Task: estimate the r²SCAN result for ScSbO<sub>4</sub> in #13.
Answer: electronic permittivity by r2SCAN 4.19

Task: estimate the r2SCAN+U result for LiCrO2 in Fd-3m (temperature: 300, grain: 20).
Answer: share of the heat-carrying phonons' scattering that is by four-phonon collisions at 300 K by the Boltzmann equation in r2SCAN+U 9.7 % and free path beyond which half of the heat is carried at 300 K by the Boltzmann equation in r2SCAN+U 57.1 nm

Task: estimate the r2SCAN+rVV10 result for TiTa2 in P-3m1.
Answer: density 12.89 g/cm³, energy above competing phases 59 meV/atom, cohesive energy 7.14 eV/atom and states at Fermi level 1.25 per eV per atom

Task: estimate the r²SCAN result for the (11-1) surface of Tl<sub>2</sub>Ta<sub>3</sub>NbO<sub>11</sub> in #15.
Answer: ionization energy 7.10 eV

Q: What does r²SCAN give for CrSi2-type WAl2 in P6222?
A: The density is 8.66 g/cm³, the energy above competing phases is 162 meV/atom, the cohesive energy is 5.07 eV/atom and the states at Fermi level is 0.73 per eV per atom.

Q: What does r²SCAN give for Ni3Be2Si2 in R-3m?
A: The formation energy is -0.46 eV per atom.

Q: What does r²SCAN give for the (010) surface of La<sub>2</sub>MgO<sub>4</sub> in #64?
A: The surface energy is 1.12 J/m².

Q: What does r²SCAN give for Cs<sub>2</sub>SmReN<sub>4</sub> in #31 (temperature: 300)?
A: The lattice thermal conductivity along c at 300 K by the Boltzmann equation in r2SCAN is 0.72 W/(m K).